According to rev-vdW-DF2 with spin-orbit coupling, the van der Waals bilayer of monolayer GaSe-type InS on polar monolayer α-In$_2$Se$_3$-type In$_2$S$_3$ (1×1 on 1×1 cells, the polar layer strained to fit, the polar layer's dipole away from GaSe-type InS, which lies on its sixfold side) (remark: not checked against measurements) has a valence-band maximum (VBM) energy referenced to the upper vacuum level, at a fraction 0.30 of the path from Γ to K of -6.438 eV, a fraction of the VBM probability density in layer 1 from the bottom of 16 %, a fraction of the VBM probability density in layer 2 from the bottom of 84 %, an E$_C$(Γ) − E$_{vac}$,top of -5.878 eV, a layer-resolved CBM weight (layer 1, numbered bottom to top) of 88 % and a layer-resolved CBM weight (layer 2, numbered bottom to top) of 12 %.
According to LDA, a bilayer of MoSiGeN4 (N-Ge-N-Mo-N-Si-N from the bottom) on WSi2N4 in AbBcBbA BcCaCcB stacking (sites lettered from the bottom, anions in capitals, strained to a common lattice) (remark: not checked against measurements) has a valence band maximum with respect to the top-surface vacuum level of -4.561 eV and an E$_{CBM}$ − E$_{vac}$ (top side) of -3.935 eV.
According to HSE06 on r2SCAN+rVV10 geometries, 2L In$_2$S$_3$ (α-In$_2$Se$_3$ type, fourfold sides outward, AbBcA BaCcB) (under a vertical pressure of 4 GPa, sites lettered from the bottom, anions in capitals) (remark: not checked against measurements; a layer's own planes slip at some shifts, so it may keep its form only by symmetry) has a valence-band maximum (VBM) energy referenced to the upper vacuum level, at a fraction 0.39 of the path from Γ to K of -5.592 eV, a fraction of the VBM probability density in layer 1 from the bottom of 50 %, a fraction of the VBM probability density in layer 2 from the bottom of 50 %, an E$_C$(Γ) − E$_{vac}$,top of -4.003 eV, a layer-resolved CBM weight (layer 1, numbered bottom to top) of 54 % and a layer-resolved CBM weight (layer 2, numbered bottom to top) of 46 %.
According to HSE06 on r2SCAN+rVV10 geometries, a bilayer of GaSe-type GaInTe2 (Te-Ga-In-Te from the bottom) on GaSe-type GaInTe2 (Te-In-Ga-Te from the bottom) in AbbA CbbC stacking (sites lettered from the bottom, anions in capitals) (remark: not checked against measurements) has a valence-band maximum (VBM) energy referenced to the upper vacuum level, at a fraction 0.12 of the path from Γ to K of -5.413 eV, a fraction of the VBM probability density in layer 1 from the bottom of 50 %, a fraction of the VBM probability density in layer 2 from the bottom of 50 %, an E$_{CBM}$ at M w.r.t. the vacuum above the top surface of -3.942 eV, a layer-resolved CBM weight (layer 1, numbered bottom to top) of 50 % and a layer-resolved CBM weight (layer 2, numbered bottom to top) of 50 %.
At the optB86b-vdW level, a 4-layer stack of GaSe in AbbA BccB CbbC AccA stacking (sites lettered from the bottom, anions in capitals) (remark: not checked against measurements) shows a valence band maximum with respect to the top-surface vacuum level of -5.386 eV and an E$_{CBM}$ − E$_{vac}$ (top side) of -4.273 eV.
At the rev-vdW-DF2 with spin-orbit coupling level, an antiparallel bilayer of MoGe2N4 in AbBcBbA CbBaBbC stacking (sites lettered from the bottom, anions in capitals) (remark: not checked against measurements) shows an E$_{VBM}$ − E$_{vac}$(top) at 0.10 of the way from Γ to M of -5.684 eV, a fraction of the VBM probability density in layer 1 from the bottom of 50 %, a fraction of the VBM probability density in layer 2 from the bottom of 50 %, an energy of the conduction band bottom at K with the top-side vacuum level set to zero of -4.752 eV, a layer-resolved CBM weight (layer 1, numbered bottom to top) of 50 % and a layer-resolved CBM weight (layer 2, numbered bottom to top) of 50 %.
At the HSE06 on r2SCAN+rVV10 geometries level, a parallel bilayer of GaSe-type AlSe on ZrS2 in AbC AbbA stacking (sites lettered from the bottom, anions in capitals, strained to a common lattice) (remark: not checked against measurements) shows a valence-band maximum (VBM) energy referenced to the upper vacuum level, at a fraction 0.28 of the path from Γ to K of -6.331 eV, a fraction of the VBM probability density in layer 1 from the bottom of 9 %, a fraction of the VBM probability density in layer 2 from the bottom of 91 %, an E$_{CBM}$ at M w.r.t. the vacuum above the top surface of -5.012 eV, a layer-resolved CBM weight (layer 1, numbered bottom to top) of 99 % and a layer-resolved CBM weight (layer 2, numbered bottom to top) of 1 %.
At the rev-vdW-DF2 with spin-orbit coupling level, a bilayer of GaSe-type GaInSe2 (Se-In-Ga-Se from the bottom) on GaSe-type GaInSe2 (Se-Ga-In-Se from the bottom) in AbbA BaaB stacking (sites lettered from the bottom, anions in capitals) (remark: not checked against measurements) shows a valence-band maximum (VBM) energy referenced to the upper vacuum level, at a fraction 0.19 of the path from Γ to K of -5.665 eV, a fraction of the VBM probability density in layer 1 from the bottom of 50 %, a fraction of the VBM probability density in layer 2 from the bottom of 50 %, an E$_C$(Γ) − E$_{vac}$,top of -4.716 eV, a layer-resolved CBM weight (layer 1, numbered bottom to top) of 50 % and a layer-resolved CBM weight (layer 2, numbered bottom to top) of 50 %.
According to LDA, an NbOI2-type monolayer of TiOCl2 (relaxed from a polar start) (remark: not checked against measurements) has a valence band maximum with respect to the top-surface vacuum level of -7.674 eV and an E$_{CBM}$ − E$_{vac}$ (top side) of -5.874 eV.
At the LDA level, a bilayer of boron phosphide on MoSSe (S-Mo-Se from the bottom) in AbA Bc stacking (sites lettered from the bottom, anions in capitals, strained to a common lattice) (remark: not checked against measurements) shows a valence band maximum with respect to the top-surface vacuum level of -5.371 eV and an E$_{CBM}$ − E$_{vac}$ (top side) of -4.580 eV.
At the HSE06 on r2SCAN+rVV10 geometries level, monolayer GaSe-type AlS on a polar monolayer of α-In2Se3-type Ga2S3 (1×1 on 1×1 cells, the polar layer strained to fit, the polar layer's dipole away from GaSe-type AlS, which lies on its sixfold side) (remark: not checked against measurements) shows a valence-band maximum (VBM) energy referenced to the upper vacuum level, at a fraction 0.37 of the path from Γ to K of -6.699 eV, a fraction of the VBM probability density in layer 1 from the bottom of 6 %, a fraction of the VBM probability density in layer 2 from the bottom of 94 %, an E$_{CBM}$ at M w.r.t. the vacuum above the top surface of -4.711 eV, a layer-resolved CBM weight (layer 1, numbered bottom to top) of 98 % and a layer-resolved CBM weight (layer 2, numbered bottom to top) of 2 %.
According to rev-vdW-DF2 with spin-orbit coupling, SnSSe(Se-Sn-S)/SnS$_2$ in AbC AbC stacking, SnSSe on top and its atoms listed from the bottom (sites lettered from the bottom, anions in capitals, strained to a common lattice) (remark: not checked against measurements) has a zone-center VBM energy with the top-side vacuum level set to zero of -6.250 eV, a fraction of the VBM probability density in layer 1 from the bottom of 0.00 %, a fraction of the VBM probability density in layer 2 from the bottom of 100 %, an E$_{CBM}$ at M w.r.t. the vacuum above the top surface of -5.717 eV, a layer-resolved CBM weight (layer 1, numbered bottom to top) of 76 % and a layer-resolved CBM weight (layer 2, numbered bottom to top) of 24 %.
At the r2SCAN+rVV10 level, an α-In$_2$Se$_3$-type monolayer of Ga$_2$Se$_2$Te (Se-Ga-Se-Ga-Te from the bottom) (the polar form is the one with its fourfold metal below, in the reversed form with its fourfold metal above, on the polar form's lattice) (remark: not checked against measurements) shows an E$_{VBM}$ − E$_{vac}$(top) at 0.29 of the way from Γ to M of -5.026 eV and a conduction band edge position E$_c$ relative to the upper vacuum level, at 0.92 of the way from the zone center to M of -3.474 eV.
According to optB86b-vdW, an antiparallel bilayer of MgBr2 on SnSe2 in AbC AcB stacking (sites lettered from the bottom, anions in capitals, strained to a common lattice) (remark: not checked against measurements) has a valence band maximum with respect to the top-surface vacuum level of -5.964 eV and an E$_{CBM}$ − E$_{vac}$ (top side) of -5.235 eV.
At the r2SCAN+rVV10 level, a SnS-type PbGeSSe monolayer in which Ge and Se sit on the upper side and Pb and S on the lower side (relaxed from a polar start) (remark: not checked against measurements) shows a valence band maximum relative to the vacuum above (at 0.10 of the way from X to S) of -5.087 eV and a CBM at 0.90 of Γ→Y vs. vacuum (top surface) of -3.742 eV.
At the HSE06 on r2SCAN+rVV10 geometries level, a monolayer of HfSe$_2$ atop a polar In$_2$Te$_3$ monolayer isostructural with α-In$_2$Se$_3$ (2×2 on √3×√3 cells, rotated by 30°, the polar layer strained to fit, the polar layer's dipole away from HfSe2, which lies on its sixfold side) (remark: not checked against measurements) shows a valence band maximum relative to the vacuum above (at 0.43 of the way from Γ to K in the supercell's folded zone) of -6.017 eV, a fraction of the VBM probability density in layer 1 from the bottom of 100 %, a fraction of the VBM probability density in layer 2 from the bottom of 0.00 %, a vacuum-aligned CBM (top-surface vacuum, supercell Γ) of -4.834 eV, a layer-resolved CBM weight (layer 1, numbered bottom to top) of 1 % and a layer-resolved CBM weight (layer 2, numbered bottom to top) of 99 %.
According to r2SCAN+rVV10, SnSSe/ZrS$_2$ heterobilayer (top/bottom) in AbC/BaC stacking, upper layer S-Sn-Se bottom to top (sites lettered from the bottom, anions in capitals, strained to a common lattice) (remark: not checked against measurements) has a zone-center VBM energy with the top-side vacuum level set to zero of -6.272 eV, a fraction of the VBM probability density in layer 1 from the bottom of 0.00 %, a fraction of the VBM probability density in layer 2 from the bottom of 100 %, an E$_{CBM}$ at M w.r.t. the vacuum above the top surface of -5.103 eV, a layer-resolved CBM weight (layer 1, numbered bottom to top) of 44 % and a layer-resolved CBM weight (layer 2, numbered bottom to top) of 56 %.
At the r²SCAN level, monolayer PbGeTe$_2$ in the SnS structure, Ge and Te on top, Pb and Te at the bottom (relaxed from a polar start) (remark: not checked against measurements) shows a valence band maximum with respect to the top-surface vacuum level of -4.941 eV and an E$_{CBM}$ − E$_{vac}$ (top side) of -3.670 eV.
According to rev-vdW-DF2 with spin-orbit coupling, a bilayer of α-In2Se3-type Al2Te3 (fourfold side down) on α-In2Se3-type Al2Te3 (fourfold side up) in AcBbA BcCaB stacking (sites lettered from the bottom, anions in capitals) (remark: not checked against measurements) has a zone-center VBM energy with the top-side vacuum level set to zero of -5.640 eV, a fraction of the VBM probability density in layer 1 from the bottom of 0.00 %, a fraction of the VBM probability density in layer 2 from the bottom of 100 %, a conduction band edge position E$_c$ relative to the upper vacuum level, at 0.91 of the way from the zone center to M of -4.938 eV, a layer-resolved CBM weight (layer 1, numbered bottom to top) of 76 % and a layer-resolved CBM weight (layer 2, numbered bottom to top) of 24 %.
At the rev-vdW-DF2 level, a bilayer of GaSe-type GaInSe2 (Se-In-Ga-Se from the bottom) on SnSe2 in AbC BccB stacking (sites lettered from the bottom, anions in capitals, strained to a common lattice) (remark: not checked against measurements) shows a valence band maximum with respect to the top-surface vacuum level of -5.821 eV and an E$_{CBM}$ − E$_{vac}$ (top side) of -5.247 eV.
At the PBEsol with spin-orbit coupling level, a monolayer of NbOBr$_2$ isostructural with NbOI$_2$ (at +2% strain along the halogen-bridged axis with the other axis held, relaxed from a polar start) (remark: not checked against measurements) shows a valence band maximum relative to the vacuum above (at X) of -5.588 eV and an energy of the conduction band bottom at Y with the top-side vacuum level set to zero of -4.863 eV.
According to LDA, an AbC AbC-stacked parallel MgCl$_2$-on-HfS$_2$ heterobilayer (sites lettered from the bottom, anions in capitals, strained to a common lattice) (remark: not checked against measurements) has a valence band maximum with respect to the top-surface vacuum level of -6.278 eV and an E$_{CBM}$ − E$_{vac}$ (top side) of -5.322 eV.
At the optB86b-vdW level, an antiparallel ZnCl$_2$/PtS$_2$ heterobilayer (CdI$_2$-type ZnCl$_2$ on top) in AbC AcB stacking (sites lettered from the bottom, anions in capitals, strained to a common lattice) (remark: not checked against measurements) shows a valence band maximum with respect to the top-surface vacuum level of -6.284 eV and an E$_{CBM}$ − E$_{vac}$ (top side) of -4.534 eV.
According to LDA, a bilayer of H-WSeTe (Se-W-Te from the bottom) on H-WSeTe (Te-W-Se from the bottom) in AbA BcB stacking (sites lettered from the bottom, anions in capitals) (remark: not checked against measurements) has a valence band maximum with respect to the top-surface vacuum level of -4.296 eV and an E$_{CBM}$ − E$_{vac}$ (top side) of -3.614 eV.